Simulation summary

orthorhombic SnGe2SiO8 (Cmmm), neutral tin antisite on the germanium site (SnGe), 24-atom supercell; r2SCAN meta-GGA; mean outward shift of the defect site's first shell of neighbours 0.103 Å; largest shift of a host atom 0.129 Å
monoclinic CdHg4As2I4 (P21), neutral mercury-site vacancy (VHg) (site 4 of 4), 44-atom supercell; DFT (PBEsol); mean outward shift of the defect site's first shell of neighbours -0.397 Å; largest shift of a host atom 0.804 Å
tetragonal SrMg2Rh2 (I4/mmm), neutral rhodium-site vacancy (VRh), 25-atom supercell; r2SCAN meta-GGA; mean outward shift of the defect site's first shell of neighbours 0.047 Å; largest shift of a host atom 0.077 Å
cubic Zr4Ru7Ge6 (Im-3m), neutral zirconium-site vacancy (VZr), 34-atom supercell; r2SCAN meta-GGA; mean outward shift of the defect site's first shell of neighbours -0.060 Å; largest shift of a host atom 0.114 Å